Calculated properties

Within HSE12, SnSi3 (space group P-4m2) is found to have a theoretical widest DOS gap near the Fermi level EF of 0.790 eV and a theoretical HOMO-LUMO gap of 0.790 eV.
Within GGA-PBEsol, the (010) surface of LiSeAsS (space group Cm) (13.2 Å film) is found to have a γ_surf of 0.2 J/m2.
A thin film exposing the (001) face of CeSbTe (approx. thickness 9 Å, Se instead of the outermost Te) was studied in r²SCAN, where its E_vac − EF equals 4.7 eV.
ordered Hf0.5Zr0.25Ti0.25O2 (space group C2/m, No. 12) was studied in evGW0@r2SCAN, where its theoretical widest DOS gap near the Fermi level EF equals 4.538 eV and its theoretical HOMO-LUMO gap equals 4.538 eV.